Calculated properties

- rhombohedral In2Ga3AsSb4 [R3m], (11-20) surface plane, 6.6 Å film: r2SCAN+D3(BJ) conduction band minimum below the vacuum level 4.47 eV
- IrCo2Ni, (11-20)-oriented film, about 8 Å thick, with Ru for the outermost Co: HSE (remark: doubtful) work function Φ 4.37 eV
- Ti5O9 [P-1], La substituting for Ti (site 6 of 6), 1 in 10: GGA-PBEsol DOS near EF (about ±0.4 eV) 0.539 states/eV per atom, net μ_spin per cell 0.000 Bohr magnetons, highest spin moment of any atom 0.000 Bohr magnetons
- monoclinic Fe2SN3 [Pm]: r²SCAN (remark: doubtful: the cell isn't fully relaxed) DOS near EF (about ±0.4 eV) 0.574 states/eV per atom, spin polarization near the Fermi level -51.72 %, polycrystalline shear modulus in the Voigt-Reuss-Hill approximation 127.6 GPa, E_VRH 310.9 GPa, maximum zone-centre vibrational frequency of the computational cell 911.6 1/cm, highest spin moment of any atom 1.145 Bohr magnetons
- cubic HfCu4Al [F-43m], silver-on-copper substitution, 1 in 16: GGA-PBEsol substitutional energy 0.71 eV
- tetragonal HfFeGe [P4/nmm], (100) surface plane, 9.6 Å film: GGA-PBEsol work function Φ 4.32 eV
- PtPdTe3Se, neutral Se vacancy in a sheet, 24-atom cell, from the pure elements: vdW-DF-cx (remark: doubtful: it includes the strain energy of another functional's geometry) formation enthalpy 0.77 eV
- monoclinic In5Ga3Te2Se6 [Cm]: r2SCAN+D3(BJ) electron effective mass 0.14 m_0
- Ta2GaC MAX phase: rev-vdW-DF2 DOS near EF (about ±0.4 eV) 0.360 states/eV per atom
- cubic Zn2TiO4 [Fd-3m], neutral vacant titanium site, 28-atom cell: GGA-PBEsol theoretical largest gap near EF 2.242 eV, theoretical energy gap between occupied and unoccupied states 0.000 eV; vs measured: undoped Zn2TiO4 (cubic inverse spinel, Fd-3m): optical gap = 3.56 eV (direct Tauc plot, phase assigned within multiphase powder, diffuse reflectance Tauc plot)
- monoclinic In2Se [C2/m]: GGA-PBEsol DOS near EF (about ±0.4 eV) 0.204 states/eV per atom
- KNaTa2O6 [Fm-3m], Pb substituting for Na, 1 in 4: GGA-PBEsol (remark: doubtful) substitutional energy 2.13 eV